DFT results

Compound & Space group & System & Functional & Remark & Result \\
\hline
InGaPSb & No. 156 & on the lattice of InGaAsSb & DFT-PBE & - & electronic density of states near the Fermi level (within about 0.2 eV) 0.156 states/eV per atom; mean Fermi velocity ⟨v$_{F}$⟩ 3.222 10⁵ m/s \\
MoAs & No. 109 & - & DFT-PBE & - & electronic density of states near the Fermi level (within about 0.2 eV) 0.763 states/eV per atom; mean Fermi velocity ⟨v$_{F}$⟩ 3.194 10⁵ m/s \\
CrCS & No. 31 & -1.5% uniaxial strain along [001] & DFT-PBEsol & - & electronic density of states near the Fermi level (within about 0.2 eV) 0.634 states/eV per atom; energy relative to the unstrained structure 2.513 meV atom⁻¹; longitudinal stress in uniaxial tension (+) or compression (−) -4.779 GPa \\
RuCuAl$_{4}$ & No. 123 & +1.5% biaxial strain in the (110) plane, other dimensions held & SCAN & - & electronic density of states near the Fermi level (within about 0.2 eV) 0.338 states/eV per atom \\
KNa$_{3}$Ga$_{6}$ & No. 107 & -3% biaxial strain in the (001) plane & DFT-PBEsol & doubtful: the k-mesh, or the interpolation on it, may be too coarse & electronic density of states near the Fermi level (within about 0.2 eV) 0.074 states/eV per atom \\
PdAg$_{2}$Cu$_{3}$Sn$_{2}$ & No. 6 & +1.5% shear strain between [010] and [001] & LDA (VWN) & - & electronic density of states near the Fermi level (within about 0.2 eV) 0.303 states/eV per atom \\
Pb2TiCrO6 & P4/mmm & - & PBE+rVV10L & - & electronic density of states near the Fermi level (within about 0.2 eV) 0.290 states/eV per atom; degree of spin polarisation around E$_{F}$ 99.86 %; max. atomic spin moment m$_{s}$ 1.901 Bohr magnetons \\
Cu2FeGeTe4 & I-42m & at 4 GPa & rSCAN & - & electronic density of states near the Fermi level (within about 0.2 eV) 0.209 states/eV per atom; degree of spin polarisation around E$_{F}$ -14.04 %; max. atomic spin moment m$_{s}$ 3.058 Bohr magnetons \\
PbAl$_{2}$GeO$_{6}$ & No. 164 & - & LAK & - & electronic density of states near the Fermi level (within about 0.2 eV) 0.092 states/eV per atom \\
MnFePtNi & No. 47 & +2.4% biaxial strain in the (010) plane, other dimensions held & DFT-PBE & - & electronic density of states near the Fermi level (within about 0.2 eV) 1.036 states/eV per atom; mean Fermi velocity ⟨v$_{F}$⟩ 2.966 10⁵ m/s; degree of spin polarisation around E$_{F}$ -54.18 %; max. atomic spin moment m$_{s}$ 3.353 Bohr magnetons; energy relative to the unstrained structure 15.99 meV atom⁻¹; average in-plane stress (tensile positive) 7.908 GPa \\
YSn$_{2}$Pb & No. 123 & - & DFT-PBE & - & electronic density of states near the Fermi level (within about 0.2 eV) 0.524 states/eV per atom \\
Mo$_{4}$Re & No. 12 & +0.5% biaxial strain in the (001) plane & LAK & - & electronic density of states near the Fermi level (within about 0.2 eV) 0.712 states/eV per atom \\
TaVCSi & No. 160 & - & DFT-PBEsol & - & electronic density of states near the Fermi level (within about 0.2 eV) 0.885 states/eV per atom; mean Fermi velocity ⟨v$_{F}$⟩ 3.555 10⁵ m/s \\
MoAsI & No. 160 & +2% uniaxial strain along [1-100], other dimensions held & PBE+D3(BJ) & - & electronic density of states near the Fermi level (within about 0.2 eV) 0.245 states/eV per atom; mean Fermi velocity ⟨v$_{F}$⟩ 3.383 10⁵ m/s; energy relative to the unstrained structure 3.648 meV atom⁻¹; longitudinal stress in uniaxial tension (+) or compression (−) 2.803 GPa \\
NbAs & No. 187 & - & DFT-PBE & - & electronic density of states near the Fermi level (within about 0.2 eV) 0.217 states/eV per atom \\
Cu$_{2}$AlN$_{2}$I & No. 119 & - & BLYP & - & electronic density of states near the Fermi level (within about 0.2 eV) 0.237 states/eV per atom \\